Computed values

Tl2HfBr2I4 (C2/m) / vdW-DF2 (remark: doubtful) / direction-averaged hole mass m_h (harmonic mean) 1.333 m₀
AuSb (11-20) (R-3m), slab thickness = 4.1 Å / HSE06 / D(E) averaged from about 0.2 eV below to about 0.2 eV above E_F 0.218 states/eV per atom
GeO₄Pb (Pnc2) / r2SCAN / θ_D from elastic constants 297.8 K
Pd₂Se₃Tl (P-3m1), Cu substitutional on Pd (6-fold site), substituted fraction x = 1/12 / vdW-DF-C09 (remark: doubtful: it includes the strain energy of another functional's geometry) / substitutional energy 0.9 eV
SnSi5C6 (C222), B substituting for C (next to 4 Si), 1 in 12 / PET-MAD-S 1.6 (machine-learned potential) / substitutional energy 1.9 eV
Fe5Co6Al, (001) film, about 12 Å thick ({110} on the underlying cubic axes) / PBEsol / E_vac − E_F 5.1 eV
MnPt₂Zn₈ (010) (Immm), slab thickness = 7.0 Å / PBEsol (remark: not the ground state) / D(E) averaged from about 0.2 eV below to about 0.2 eV above E_F 0.439 states/eV per atom / DOS spin polarization near E_F -11.15 % / highest spin moment of any atom 3.563 μ_B
Ga₂O₆Sr₃ (101) (I4/mmm), slab thickness = 3.8 Å / PBEsol / E_surf 0.9 J/m2